Calculated properties

The reaction O-H* + Mo(NtBu)2(NMe2)2 → O-Mo(NtBu)2(NMe2)* + HNMe2 (Mo(NtBu)2(NMe2)2 = bis(tert-butylimido)bis(dimethylamido)molybdenum) at a full inhibitor layer of bis(dimethylamino)dimethylsilane (bound by SiMe2(NMe2)2 + H* → SiC4H12N* + C2H7N; 2.1 per nm²) on a-SiO₂ with an OH site density of 4.1 sites/nm² (1.45 nm² of surface per supercell) was studied in ωB97M-V//r2SCAN+rVV10 (remark: not checked against measurements; from a constrained structure, not a true saddle; one patch of a glass that a learned potential made; the slab has a lower form), where its transition-state energy (relative to the separated reactants) equals -0.18 eV and its activation barrier (from the adsorbed state) equals 0.72 eV.

gaseous RhCp2⁻ (triplet, anion of: bis(cyclopentadienyl)rhodium) was studied in ωB97X-D3(BJ), where its Hirshfeld charge on the Rh atom equals 0.26 e, its Hirshfeld charge on each cyclopentadienyl ligand equals -0.63 e, its Hirshfeld spin population on the Rh atom equals 1.46 and its Hirshfeld spin population on each cyclopentadienyl ligand equals 0.27.

the antipolar Pbca phase of Hf₀.₅Zr₀.₅O₂ with Ca substituted on 3.12% of the cation sites and 1.56% of the O sites vacant for charge compensation (in-plane lattice fixed to the polar phase's (001) plane at -3% biaxial strain, most stable orientation of this phase, one Zr₁₆Hf₁₅CaO₆₃ special quasirandom structure) was studied in DFT-LDA (remark: not checked against measurements), where its energy relative to the polar Pca21 film equals -87.3 meV per formula unit.

Within optB88-vdW//rev-vdW-DF2, *CH₂CHCH₂ → *CH₂CCH₂ + *H over Cu(111) (remark: not checked against measurements) is found to have a reaction energy (each species adsorbed separately) of 1.02 eV.

hydrogen interstitial close to the amorphous HfO₂/amorphous InGaZnO₄ interface (5.8 Å into the amorphous InGaZnO4 from interface 1, bonded to 1 O at charge +1, bonded to 1 Ga + 1 In + 1 Zn at charge -1) was studied in HISS (remark: one site in one model; one charge is only metastable; the glass itself may hold the carrier; the same calculation in HSE06 missed its lab check), where its transition level above valence band of amorphous InGaZnO4 (+1/-1) equals 4.02 eV.

Within B2GP-PLYP-D3(BJ)//ωB97X-D3(BJ), gaseous SnF4(thf) (name: tetrafluoro(tetrahydrofuran)tin) (remark: not checked against measurements) is found to have a vertical ionization energy of 11.63 eV, an adiabatic ionization energy (the cation is in loosely held pieces) of 10.16 eV, a vertical electron affinity of 0.29 eV, an adiabatic electron affinity (the anion is in loosely held pieces) of 1.70 eV and an anion vertical detachment energy (the anion is in loosely held pieces) of 4.31 eV.

oxygen vacancy with incorporated hydrogen near the interface between amorphous HfO₂ and the amorphous InGaZn₄O₇ beneath it (2.7 Å into the a-InGaZn₄O₇ from interface 1) was studied in DFT (r2SCAN) (remark: one site in one model; the passivant doesn't stay bonded at the defect; this method missed its lab check), where its O-H bond length (charge state +3) equals 0.970 Å, its harmonic O-H stretch wavenumber (charge state +3) equals 3654 cm-1, its anharmonic O-H stretch wavenumber (charge state +3) equals 3450 cm-1, its harmonic O-D stretch wavenumber (charge state +3) equals 2660 cm-1 and its anharmonic O-D stretch wavenumber (charge state +3) equals 2552 cm-1.

The H(O) defect in zinc(II) oxide (ZnO) (defect charge +1, conc. 1E20 cm-3, w/o free-carrier scattering, directional avg.) was studied in r2SCAN + T-matrix and Boltzmann transport (remark: this method missed its lab check on dopants that give free carriers; the defect's scattering is probably a little low; rough, as an atom is too loosely held to be harmonic), where its lattice thermal conductivity at 300 K (with only the defect's force-constant change) equals 26.4 W/(m K).

Within DFT (r2SCAN), an O atom (bonded to 2 In and 1 Ga; 3.14 Å from the defect) at interstitial H (charge +1; as a hydroxyl; nearest metals Ga at 2.6 Å, In at 2.6 Å, In at 2.6 Å, In at 3.0 Å and Zn at 3.2 Å) in non-crystalline In–Ga–Zn oxide with [In]:[Ga]:[Zn] = 3:1:1 (remark: such values missed their lab check; a learned potential made the glass) is found to have a quadrupole coupling C_Q of ¹⁷O of 5.14 MHz and a field-gradient asymmetry η of 0.89.

Within LAK on r2SCAN geometries, a Zn atom (bonded to 4 O; to 5 O without the defect; 3.12 Å from the defect) at an O vacancy holding one H (charge -1; as H on metal; the missing O was bonded to 1 In, 1 Ga and 1 Zn; nearest metals Ga at 2.1 Å, Zn at 2.3 Å, Zn at 3.1 Å, In at 3.4 Å and Zn at 3.5 Å) in non-crystalline In–Ga–Zn oxide with [In]:[Ga]:[Zn] = 1:3:6 (remark: such values missed their lab check; a learned potential made the glass; it may ionize in a larger cell; metals trap two of the electrons, and in HSE06 such forms are almost never as stable as charge +1) is found to have a quadrupole coupling C_Q of ⁶⁷Zn of 18.6 MHz.

Within HSE06 (relaxed in HSE06), the interstitial H₂ molecule in InGaZnO₄ (amorphous, low density, 4.75 g/cm³) (E_F at the CBM, relative to H₂ gas) (remark: a learned potential made the glass; not checked against measurements) is found to have a standard deviation over sites beside voids of the formation energy (charge 0, where H2 stays whole) of 0.03 eV.

the Σ51 (1 1 10)[1-10] symmetric tilt grain boundary in bcc Mo was studied in RPBE (remark: not checked against measurements), where its work of separation equals 4.42 J/m².

Within ωB97M-V/SMD//B3LYP-D4, the first intermediate in the aqueous cleavage of the Si-N bond of Si(NHSiH3)2F-NHSiH3 (a cluster model of silicon nitride) by H2O2 (keeping its O-O bond) (3 further explicit waters, etchant at 1 mol/L, associative path; at this point: adduct) is found to have a Si-N Wiberg bond order (bond to the leaving group) of 0.67, an intrinsic atomic orbital charge on the central Si of 1.76 e, an intrinsic atomic orbital charge on the leaving N of -1.13 e and a Si-O Wiberg bond order (new bond) of 0.49.

The Oᵢ defect in rutile stannic oxide (P4₂/mnm, #136) (charge-state-specific ground-state geometry) was studied in DD-r2SCAN (remark: the supercell may bias an open shell's anisotropy; not checked against measurements), where its slope of the formation energy with tensile biaxial strain in the (001) plane (charge +1, Fermi level at the valence band top) equals -122 meV/%, its slope of the formation energy with tensile strain under uniaxial stress along [100] (charge +1, Fermi level at the valence band top, minimum over orientations) equals -26 meV/% and its slope of the formation energy with tensile strain under uniaxial stress along [100] (charge +1, Fermi level at the valence band top, maximum over orientations) equals -23 meV/%.

An O atom (bonded to C, and to W of the surface) of intact adsorbed CO2 on W(110) (clean surface) (adsorbate coverage of 0.88 per nm²) was studied in r2SCAN+rVV10 (remark: at best metastable, as a reacted form is lower), where its bond length O-C equals 1.30 Å, its bond length O-W (to the surface) equals 2.10 Å and its height above the adsorbate-free surface's top heavy atom equals 2.1 Å.

the first transition state in the aqueous cleavage of the Ge-O bond of Ge(OH)3-OGe(OH)3 (a cluster model of GeO2) by acid hydrolysis with H3O⁺ (3 further explicit waters, etchant at 1 mol/L, associative path; at this point: Ge-O forms) was studied in B3LYP-D4/C-PCM, where its Ge-O distance (bond to the leaving group) equals 1.774 Å, its magnitude of the imaginary frequency equals 78 cm-1, its Ge-O distance (forming bond) equals 2.749 Å and its angle between the forming bond and the bond to the leaving group equals 176 degrees.